Computed values

We ran rev-vdW-DF2 on an adatom of C on free-standing monolayer 2H-MoS2 (remark: the same atoms are lower as another defect; not checked against measurements) and found that its binding energy of the free neutral atom to the sheet (positive if bound) is 2.38 eV.

We ran r²SCAN ΔSCF on r²SCAN+rVV10 geometries on a surface O atom (bonded to Ir, and to Mo of the adsorbate; 0.8 Å above the adsorbate-free surface's top heavy atom) beside intact adsorbed MoF6 on Ir(111)-(2×2) with 0.25 ML of O in fcc sites (at a coverage of 0.98/nm²) (remark: its lab check passed, but had no case like this; partly dissociated, with a bond stretched by over 18%; a bond of the surface opens) and found that its O 1s XPS peak position on a Fermi-referenced binding-energy scale calibrated with one measured line is 530.28 eV.

When P in an interstitial position (P_i) in zincblende boron nitride (charge state +3) is calculated with PBEsol (remark: from a small supercell, whose images affect the defect strongly), the minimum principal value of the onsite force-constant tensor Φ_ii of the phosphorus atom is 40.6 eV/Å², the middle eigenvalue of the on-site force-constant matrix of P is 51.2 eV/Å² and the largest eigenvalue of the on-site force-constant matrix of P is 51.2 eV/Å².

We ran ωB97M(2) with measured sublimation enthalpies on the reaction Ru(cod)(CO)3(g) + 22 O3(g) → Ru(s) + 8 CO2(g) + 3 CO(g) + 22 O2(g) + 6 H2O(g) (cod: 1,5-cyclooctadiene) (remark: the same calculation in ωB97M-V missed its lab check) and found that its enthalpy of reaction at 298 K is -86.63 eV.

When a vacuum-separated HfO2 (101) slab containing 6 cation planes and constructed from the non-centrosymmetric orthorhombic structure (space group Pca2_1) (polar axis along c, 1×2 supercell, 1 O²⁻ transferred from the negative to the positive surface per 73 Å²) is calculated with PBEsol on r²SCAN+rVV10 geometries (remark: not checked against measurements), the surface energy σ (mean of both faces) is 1.75 J/m^2, the ΔE vs. bulk monoclinic (P21/c) is 723.5 meV per cation, the bulk energy of the parent phase with respect to monoclinic P21/c bulk is 60.0 meV per cation, the per-pair energy of adding charges to the surfaces of the bare film (negative means energetically favourable) is -1.797 eV and the vacuum-level shift on going from the negatively to the positively polarised face is 0.25 eV.

We ran LAK on r²SCAN geometries on an O atom (bonded to 3 In and 1 Zn; 3.38 Å from the defect) at interstitial H (charge -1; as a hydroxyl; nearest metals Zn at 2.2 Å, In at 2.4 Å, In at 2.6 Å, In at 2.7 Å and Ga at 3.0 Å) in amorphous In-Ga-Zn oxide (In:Ga:Zn = 3:1:2) (remark: such values missed their lab check; a learned potential made the glass; metals trap two of the electrons, and in HSE06 such forms are almost never as stable as charge +1) and found that its C_Q (e²qQ/h) of ¹⁷O is -1.92 MHz.

When an In atom (bonded to 5 O; to 4 O without the defect; 3.44 Å from the defect) at an O vacancy (charge +2; the missing O was bonded to 2 Ga and 2 Zn; nearest metals Ga at 2.1 Å, Zn at 2.2 Å, Zn at 2.3 Å, Ga at 2.3 Å and In at 3.4 Å) in a-InGaZnO4 cooled at a rate of 3 × 10¹² K/s is calculated with r2SCAN (remark: such values missed their lab check, which had only other elements; a learned potential made the glass), the ¹¹⁵In quadrupolar coupling constant C_Q is -266 MHz and the electric-field-gradient (EFG) asymmetry η is 0.77.

We ran PBE0-D3(BJ)//ωB97X-D3(BJ) on the gas-phase EI fragmentation Si2HCl5 + e⁻ → [SiHCl2SiCl2]⁺ + Cl + 2e⁻ (parent molecule: pentachlorodisilane) (remark: not checked against measurements) and found that its minimum energy thermochemically required for the reaction at 0 K is 12.03 eV.

When a vacancy of C next to a vacancy of C in 4H-SiC [P63mc] (in its lowest form at each charge) is calculated with DD-r²SCAN (remark: not checked against measurements), the Ω_rel for q = +2 with E_F at the valence-band maximum is -1.8 Å3, the defect relaxation volume in charge state +2 at E_F = E_CBM is -0.8 Å3, the rate of change of the formation energy with equibiaxial tensile strain in (001), charge +2, Fermi level at the top of the valence band is 231 meV/%, the minimum ∂E_form/∂ε over orientations, uniaxial tension along [100] with lateral relaxation, charge state +2, Fermi level at E_v is 36 meV/% and the maximum strain derivative of the defect formation energy over orientations, uniaxial tension along [100], charge state +2, Fermi level at the VBM is 120 meV/%.

We ran r²SCAN+rVV10 on rescaled PBEsol geometries on the (4 3 -1) surface of MoSi2 (C11b structure, unreconstructed, vicinal to (110), third lowest-energy edge termination in PBEsol at midway chemical potentials, whose least coordinated atom is Mo with 5 neighbours, with 1 fewer Si atom per period than the crystal and its terraces would have) (remark: not checked against measurements) and found that its surface energy σ (chemical potentials midway between the pure elements' limits) is 2.93 J/m^2.

When interstitial F in monoclinic As2Se3 [P21/c] is calculated with HSE06 (remark: a lower state may be missing; a charge may not be stable; the guest may have taken a host atom's site; this method missed its lab check), the highest stable defect charge state is 3 e.

When the reaction Sc(Me-amd)3* → Sc(CH3NC(CH3)NCH2)(Me-amd)2* + H* on Al/Sc-terminated Al3Sc(111) (Me-amd: N,N'-dimethylacetamidinate) is calculated with RPBE//rev-vdW-DF2, the apparent activation barrier, referenced to the gas-phase reactant is 1.45 eV.

When an ordered monolayer of the phosphonic acid C6H7O3P (R-PO(OH)2 → RPO3* + H2, R = phenyl) on clean copper (111) surface (3.64 molecules/nm², 1 per cell) is calculated with rev-vdW-DF2 (remark: this kind of calculation missed its lab check), the monolayer thickness d between the uppermost atoms of the uncoated substrate and of the molecules, neglecting H is 6.6 Å.

When the reaction NH2OH + Si(NH2)(NHSiH3)3 → NH3 + Si(ONH2)(NHSiH3)3 in aqueous solution (undissociated solutes at 1 mol L⁻¹ in pure water, no explicit solvent molecules) is calculated with PBE0-D3(BJ)/SMD//B3LYP-D4 (remark: checked against only a few measurements), the reaction free energy at 25 °C is -35.3 kJ/mol.

When gaseous SiMe2(SiMe3) (name: dimethyl(trimethylsilyl)silicon) is calculated with binary-encounter-Bethe (BEB) theory on Hartree-Fock orbitals with an ωB97M-V threshold (remark: not checked against measurements), the σ_max (total electron-impact ionization) is 21.7 Å² and the electron kinetic energy at the ionisation cross-section peak (E_peak) is 68 eV.

We ran r²SCAN+rVV10//rev-vdW-DF2 on MoF* → Mo* + F* on C-precovered Mo(110) (8.9 C/nm²) (slab cell with a surface area of 1.12 nm²) (remark: the same calculation in rev-vdW-DF2 missed its lab check on clean surfaces' barriers; the surface itself rearranges; the layer rearranges into a lower form than its reference; the layer has a lower arrangement that the search missed; the barrier may be too high, as the path starts above the reactants' lowest state; the layer rearranges into a higher form than its reference, and a lower one may exist; may include a further rebuilding of the surface; the barrier may be too low, as DFT didn't follow the whole path) and found that its E_TS − E(separately adsorbed products) is 1.34 eV.

When the gas-phase dissociation CH2=CHCN⁻ → CHCHCN⁻ + H (parent molecule: acrylonitrile) is calculated with ωB97M-V//ωB97X-D3(BJ) (remark: not checked against measurements; more diffuse functions might bind the anion more; the ion is at best metastable; a dipole-bound anion wouldn't show in this basis), the D(0 K) is 2.87 eV.

When an O vacancy near the interface of m-HfO2(001) on a-SiO2 (at a depth of 0.6 Å in amorphous SiO2 from interface 2, with 1 Hf and 1 Si nearest neighbors) is calculated with HSE06 (remark: one site in one model; one charge is only metastable; this method missed its lab check), the -1/-2 transition energy with respect to the valence-band top of monoclinic HfO2 is 5.81 eV, the depth of the -1/-2 charge transition level (CTL) below the CB edge of monoclinic HfO2 is -0.13 eV, the (-1/-2) charge transition level above the VBM of amorphous SiO2 is 6.42 eV and the CTL (-1/-2) depth below the a-SiO2 CBM is 1.05 eV.

We ran r²SCAN+rVV10 with spin–orbit coupling on Br_Se point defect in suspended monolayer 1T-ZrSe2 (remark: a shallow level, mostly set by the cell's size; depends on the cell's size; such values missed their lab check) and found that its donor level (+/0) above E_v is 0.52 eV, its donor level (+/0) below E_c is 0.17 eV and its ε(+1/0) vs. vacuum is -5.31 eV.

We ran r²SCAN-D4/SMD//B3LYP-D4 on Si–O scission (cluster: Si(CH3)3-OH, model for: low-k SiCOH, etchant: aq. F⁻) (3 extra explicit H2O, [etchant] = 1 M, associative pathway) (remark: this method missed its lab check) and found that its reactant-complex free energy at 25 °C, referenced to the free reactants is 21.6 kJ/mol, its ΔG of TS1 for Si-F bond formation at 25 °C with respect to the separate reactants is 87.1 kJ/mol, its ΔG(separated reactants → intermediate adduct) at 25 °C is 70.1 kJ/mol, its free energy of the second transition state (Si–O bond breaking) relative to the isolated reactants at 25 °C is 89.2 kJ/mol and its relative Gibbs energy of the post-reaction complex (25 °C, separated reactants as zero) is 65.6 kJ/mol.

We ran transition-state theory on r²SCAN+rVV10 on the reaction Al-O + NH3 → Al-NH2 + H-O of one molecule with one Al-O bond in a-HfAl2O5 (for one representative 1.85 Å Al–O bond, attacked Al coordinated by 5 O, leaving O by 3 Al, at 100° and 131° to the breaking bond) (remark: not checked against measurements; a learned potential made the glass; other bonds change too; may be several orders of magnitude too high; the search is unsure in glasses with a metal; rough, as the saddle's unstable mode wasn't resolved; no tunnelling or back reaction) and found that its log10 of the reaction rate per bond in s⁻¹ at 25 °C, in equilibrium with the gas at 1 bar is -40.6.

We ran rev-vdW-DF2 on Sn_4 cluster on the clean MgO(100) surface (lowest-lying isomer found, unreacted with the support) (remark: the same calculation in r2SCAN+rVV10 missed its lab check; the program warned about an electronic state; the flat form isn't level) and found that its cluster binding energy per atom with respect to atoms in vacuum (> 0 if bound) is 2.68 eV.

When Mo(CO)6 on Co(0001) with every fcc hollow filled by H (non-dissociative adsorption, θ = 1.19 nm⁻²) is calculated with vdW-DF2 (remark: not checked against measurements), the adsorbate binding energy E_b (more negative = stronger binding) is -0.39 eV.

We ran a collision-limit estimate on ωB97M(2)//PBE0-D3(BJ) on the gas-phase reaction [YBr3]2 → 2 YBr3 (remark: not checked against measurements) and found that its log10 of the upper limit to the high-pressure-limit rate constant (s⁻¹) at 200 °C is -4.2, its log10 of the upper limit to the high-pressure-limit rate constant (s⁻¹) at 300 °C is -0.2 and its log10 of the upper limit to the high-pressure-limit rate constant (s⁻¹) at 400 °C is 2.7.